Computed values

IrNiGe2 [Pmn21] | MACE-MPA-0 (machine-learned potential) | lowest optical-branch frequency at the BZ center (negative for an imaginary mode): 74.34 cm-1
RuIrGaAl [P4mm, no. 99] | PBEsol | lowest optical-branch frequency at the BZ center (negative for an imaginary mode): 113.7 cm-1
CoCuAl [I4mm, no. 107] | MACE-MPA-0 (machine-learned potential) | lowest optical-branch frequency at the BZ center (negative for an imaginary mode): 178.0 cm-1
HfMoO₅ [Pmn2₁, no. 31] | PBEsol | lowest optical-branch frequency at the BZ center (negative for an imaginary mode): -101.3 cm-1